Crystal  Space group  System  Functional  Mean distance from O to 3 Si neighbours (for the defect's O) [Å]
4H-silicon carbide  P63mc, hexagonal  As_Si-O_C, 4H polytype, charge +1, Cs symmetry  HSE06 at r2SCAN's lattice  1.811